First-principles data

crystal  space group  theory  net magnetic moment μ [μB/atom]
CuGaCrO4  P4122  r²SCAN+U  0.29
SrIrF6  C2/m  r2SCAN  0.12
Tl2CuMnS4  Fddd  r2SCAN  0.00
Ti6WCo5  Immm  r2SCAN  0.26
Mg2Mn2Ta2O9  P-3c1  r²SCAN+U  0.00
MnPd6Cu2  C2/m  r2SCAN  0.00
Pt$_4$NiMn$_3$  I4/mmm  r2SCAN  0.00
In$_6$La$_{11}$Si$_4$  I4/mmm  r2SCAN  0.06
sanguite (KCuCl3)  P21/c  r²SCAN+rVV10  0.00
Ni$_4$V$_2$HfAs$_4$  Pm  r2SCAN  0.00
MoPa$_2$O$_6$  I4/mmm  r2SCAN  0.00
MoY$_2$O$_5$  Pnma  r²SCAN+U  0.25
Fr2PuF6  P-3m1  r2SCAN  0.44
Ga$_4$Ni$_2$Co  I4/mmm  r2SCAN  0.17
IrCeSi$_3$  I4mm  r2SCAN  0.00
CsBa2VCl8  P2/m  r²SCAN+U+rVV10  0.17